β-Si3N4(0001) with 6.0 F and 6.0 NH per nm², surface F atom (bonded to Al of the adsorbate; accepting an H bond from N; 0.8 Å above the adsorbate-free surface's top heavy atom) beside reacted AlMe3 (split into C2H6AlF (with F from the slab, with no bond to the surface) and CH3 (on Si)), coverage 0.67 per nm² by r2SCAN+rVV10 (remark: other products may be lower) → bond length F-Al (to the adsorbate) 1.69 Å, hydrogen-bond length from H to its acceptor (accepted from N) 2.03 Å
transition state for the gas-phase abstraction reaction Si(CH3)4 + OH → Si(CH2)(CH3)3 + H2O, doublet path by ωB97X-D3(BJ) → magnitude of the imaginary frequency 524 cm-1, total Hirshfeld charge on the first reactant's atoms 0.08 e, net spin population on the first reactant's atoms 0.34
CH4 on substrate-free graphene, coverage 0.77 per nm², intact by r2SCAN+rVV10 → net Bader charge on the adsorbate 0.00 e, work function change on adsorption 0.00 eV
aqueous-phase deprotonation reaction [CeO(H2O)6]²⁺ → [Ce(OH)3(H2O)4]⁺ + H⁺ by ωB97M-V/C-PCM//B3LYP-D4 with no outer waters and a literature proton hydration energy (remark: the same calculation in ωB97M-V/SMD missed its lab check) → pKa at 25 °C 1.1
aqueous-phase reaction between Br2 and GaCl2(PH2)(H2O) forming PH2Br and GaBrCl2(H2O), undissociated molecules at 1 mol/L in pure water, no explicit solvent by ωB97M-V/C-PCM//B3LYP-D4 (remark: checked against only a few measurements) → Gibbs energy of reaction at 25 °C -186.5 kJ/mol
Cu (Fm-3m), W-O pair (W on Cu's site and interstitial O), 108-site supercell, 3.11 Å apart, sharing 3 host neighbours, O beside 6 Cu by PBEsol on rescaled r2SCAN geometries (remark: not checked against measurements) → binding energy (positive if they attract) -0.183 eV
tetragonal copper dialuminide (I4/mcm), isolated 3 nm thick (101) slab, 48 atomic layers, both faces Al-terminated and cut 0.34 Å above the next Cu layer by PBEsol on rescaled r2SCAN geometries (remark: not checked against measurements) → excess energy over the bulk crystal (0 K) 0.079 eV/atom, excess energy per nominal surface area (0 K) 1.32 J/m²
reaction NH3* + Cl* → NH2* + HCl* on Si-terminated NbSi2(10-12) by optB88-vdW//rev-vdW-DF2 (remark: the same calculation in rev-vdW-DF2 missed its lab check) → activation barrier from the separately adsorbed reactants 1.33 eV
near-interface Al_Ga plus H in an a-HfO2/a-InGaZnO4 stack, 1.0 Å into the amorphous InGaZnO4 from interface 1 by r2SCAN meta-GGA (remark: one site in one model; not checked against measurements) → binding energy (positive if bound) relative to a free H atom (Fermi level at the VBM of amorphous InGaZnO4) 5.36 eV, binding energy (positive if bound) relative to a free H atom (Fermi level at mid-gap of amorphous InGaZnO4) 4.60 eV, binding energy (positive if bound) relative to a free H atom (Fermi level at the CBM of amorphous InGaZnO4) 3.85 eV
the gas-phase silylation Ti(N(CH3)2)4 + Si2H6 → Ti(N(CH3)2)3(SiH3) + SiH3N(CH3)2 by transition-state theory with Eckart tunneling on ωB97M-V//ωB97X-D3(BJ) (remark: not checked against measurements; part of the path wasn't followed, so the barrier may be higher) → log10 of the reaction probability per collision (100 °C, high-pressure limit) -19.5, log10 of the reaction probability per collision (200 °C, high-pressure limit) -16.9, log10 of the reaction probability per collision (300 °C, high-pressure limit) -15.2, log10 of the reaction probability per collision (400 °C, high-pressure limit) -13.9
CH2CHCH2-precovered Rh(111) (3.0 CH2CHCH2 per nm²) with adsorbed COOH, 1.01 nm² cell by optB88-vdW//rev-vdW-DF2 (remark: the same calculation in rev-vdW-DF2 missed its lab check on clean surfaces) → formation energy (against H2O(g), CH4(g) and H2(g)) 1.05 eV, change in adsorption energy from the clean surface (positive if weaker) -0.04 eV
GaMe3 adsorbed on hydroxylated hexagonal La2O3(0001), with 10.0 OH per nm², coverage 0.83 per nm², intact by r2SCAN+rVV10 (remark: not checked against measurements; one of several forms of this termination; the surface is metastable, as it has a lower form; a bond of the surface opens) → adsorption energy (negative if bound) -1.66 eV
BeO (P63mc), slip by 1/3[2-1-10] on (0001), in the shuffle set by r2SCAN meta-GGA (remark: not checked against measurements) → unstable stacking fault energy (also relaxed sideways) 2716 mJ/m², fraction of the slip at the energy's maximum (also relaxed sideways) 0.5
gaseous W(tBu)F5, name: (tert-butyl)pentafluorotungsten by binary-encounter-Bethe (BEB) theory on Hartree-Fock orbitals with an ωB97M-V threshold (remark: not checked against measurements; Hartree-Fock's electronic state may differ from DFT's) → total electron-impact ionization cross section at 12 eV 0.167 Å², total electron-impact ionization cross section at 15 eV 0.623 Å², total electron-impact ionization cross section at 20 eV 2.93 Å², total electron-impact ionization cross section at 30 eV 8.57 Å², total electron-impact ionization cross section at 50 eV 14.4 Å², total electron-impact ionization cross section at 70 eV 16.6 Å²
SiH3SiH2SiH2 adsorbed on Mo/Si-terminated tetragonal MoSi2(110) by rev-vdW-DF2 (remark: this method missed its lab check; a bond is so stretched that an adsorbate may be little more than its pieces) → formation energy (against SiH4(g) and H2(g)) -2.99 eV
gas-phase reaction TiF(OH)3 → TiF(OH)2 + OH by a collision-limit estimate on CCSD(T)//PBE0-D3(BJ) (remark: not checked against measurements) → log10 of an upper bound on the high-pressure rate constant in s⁻¹ (200 °C) -30.3, log10 of an upper bound on the high-pressure rate constant in s⁻¹ (300 °C) -21.9, log10 of an upper bound on the high-pressure rate constant in s⁻¹ (400 °C) -16.0
C2H2* → 2 CH* on Co/Si-terminated CoSi(100) by harmonic transition-state theory on rev-vdW-DF2 (remark: this method missed its lab check on barriers) → log10 of the forward rate constant in s⁻¹ (200 °C) -0.5, log10 of the forward rate constant in s⁻¹ (300 °C) 1.9, log10 of the forward rate constant in s⁻¹ (400 °C) 3.6, log10 of the backward rate constant in s⁻¹ (300 °C, per site at unit coverages) 2.3, log10 of the reaction probability per collision from the gas (300 °C) 0.0
the (32-52) twin boundary in WC-type MoP by r2SCAN meta-GGA (remark: not checked against measurements) → grain boundary energy 1.686 J/m², excess volume per area 0.22 Å
F in-diffusion at Al/Rh-terminated RhAl(110), 1.3 F atoms/nm², from its most stable site on the surface to that 2.15 to 4.3 Å deep by RPBE + harmonic transition-state theory on rescaled rev-vdW-DF2 geometries and vibrations (remark: not checked against measurements; has an imaginary mode, so a lower structure may lie near) → log10 of the rate constant in s⁻¹ (200 °C) -42.4, log10 of the rate constant in s⁻¹ (300 °C) -33.0, log10 of the rate constant in s⁻¹ (400 °C) -26.4
parallel InSe bilayer along the AbbA BccB → AbbA CaaC sliding path, at -4% biaxial strain, sites lettered from the bottom, anions in capitals by HSE06-D3(BJ) on r2SCAN+rVV10 geometries (remark: not checked against measurements) → change in the electrostatic potential step (vacuum above minus below) 16.5 mV, switchable 2D polarization (half the magnitude of the change in the vertical dipole per area) 0.073 pC/m
gas-phase reaction TaCl5 + CH3OH → Ta(CH3O)Cl4 + HCl by ωB97M-V//ωB97X-D3(BJ) → Eckart tunneling factor at the highest transition state (100 °C) 1, Eckart tunneling factor at the highest transition state (200 °C) 1, Eckart tunneling factor at the highest transition state (300 °C) 1, Eckart tunneling factor at the highest transition state (400 °C) 1
gallium nitride, Ag in an interstitial position by r2SCAN with HSE06 band edges (remark: a lower state may be missing; a further charge may be stable) → highest stable charge 1 e, lowest stable charge 0.00 e
gas-phase reaction Ir(MeCp)(CO)2 → Ir(CO)2 + MeCp by r2SCAN-D4//PBE0-D3(BJ) (remark: not checked against measurements; spin-orbit coupling is treated only roughly) → bond dissociation enthalpy at 298 K 379.2 kJ/mol
activated complex through which Pt(CH2CHCH2)2 and SiH2Cl2 exchange ligands in the gas phase to form Pt(CH2CHCH2)Cl and SiH2ClCH2CHCH2, singlet path, step 2 of 2 by ωB97X-D3(BJ) → magnitude of the imaginary frequency 137 cm-1, Pt-Si distance (additional bond between the two reactants) 2.35 Å, Pt-Si Mayer bond order (additional bond between the two reactants) 0.63, total Hirshfeld charge on the first reactant's atoms 0.40 e
amorphous In-Ga-Zn oxide (In:Ga:Zn = 3:1:1), O atom (bonded to 2 In, 1 Ga and 1 Zn; 3.89 Å from the defect) at interstitial H (charge +1; as a hydroxyl; nearest metals In at 2.4 Å, In at 2.5 Å, In at 2.6 Å, Ga at 3.1 Å and In at 3.1 Å) by HSE06 on r2SCAN geometries (remark: such values missed their lab check; a learned potential made the glass; the sign means little, as η is near 1) → quadrupole coupling C_Q of ¹⁷O -1.82 MHz
a-InGaZnO4 model prepared by cooling at 270 K/ps, Ga atom (bonded to 4 O at 1.83 to 1.87 Å), defect-free, quenched sample 3 by r2SCAN meta-GGA (remark: such values missed their lab check; a learned potential made the glass; the sign means little, as η is near 1) → quadrupole coupling C_Q of ⁷¹Ga -15.5 MHz, field-gradient asymmetry η 0.95
the gas-phase reaction WCl5(NH2Me) → WCl5 + MeNH2 by PBE0-D3(BJ) → W-N distance to the leaving ligand in the reactant 2.267 Å, total Wiberg-Mayer bond order to the leaving ligand 0.39, relaxed force constant of the bond that breaks 133 N/m, Bader charge on the leaving ligand in the reactant 0.16 e, electronic dissociation energy to unrelaxed fragments 186 kJ/mol
monoclinic HZO (Pc), vacant O site complexed with a vacant O site, polar orthorhombic phase, Hf and Zr in alternate (001) planes, charge -1, spin 1/2, on the O site with 2 Hf and 2 Zr at a mean 2.19 Å and the O site with 2 Hf and 2 Zr at a mean 2.19 Å, about C1 symmetry, nucleus: Zr with 6 O at 2.07 to 2.24 Å, 3.4 Å from the atom with the most spin by HSE06 hybrid DFT (remark: hardly checked against measurements for such a metal; this charge is never the stable one; much of the isotropic part may be the PAW potential's error; the isotropic part is numerically unsure by about 3 MHz; the orbital term is left out, and may be large; the isotropic part lacks core polarization) → principal ⁹¹Zr hyperfine value (smallest in size) 9.97 MHz, principal ⁹¹Zr hyperfine value (middle in size) 14.7 MHz, principal ⁹¹Zr hyperfine value (largest in size) 19.2 MHz
MeSH adsorbed on α-quartz SiO2(0001) with 9.7 geminal silanols per nm², coverage 0.70 per nm², intact by ωB97M-V//r2SCAN+rVV10 (remark: the same calculation in r2SCAN+rVV10 missed its lab check) → adsorption energy (negative if bound) -0.31 eV
aqueous [BOF(OH)2]²⁻, tetrahedral, singlet by B3LYP-D4/C-PCM with no outer waters → bond length from B to F 1.560 Å, bond length from B to oxo 1.378 Å, bond length from B to hydroxide 1.507 Å
Al-substituted Si3Ge (P-4m2, 0.694% of Si atoms replaced, dopant density 2.5×10²⁰ cm⁻³), ordered alloy, periodic array of neutral dopants, site beside 2 Si and 2 Ge, at the undoped r2SCAN lattice, site symmetry mm2 by r2SCAN meta-GGA (remark: not checked against measurements; another form is close in energy, and other methods may prefer it) → mean nearest-neighbor distance of Al 2.428 Å, shortest nearest-neighbor distance of Al 2.421 Å, longest nearest-neighbor distance of Al 2.436 Å, displacement of Al from the lattice site 0.01 Å, mean nearest-neighbor distance of the replaced atom in the undoped host 2.379 Å, mean linear lattice strain if the cell were freed 0.041 %
Mo(HN(CH3)2)(N(CH3)2)2(NH2) adsorbed on Mo/N-terminated β-Mo2N(001) by rev-vdW-DF2 → shortest bond from adsorbate Mo to surface Mo 2.40 Å, shortest bond from adsorbate N to surface Mo 2.13 Å, longest Mo-N bond length within the adsorbate 2.31 Å, longest C-N bond length within the adsorbate 1.48 Å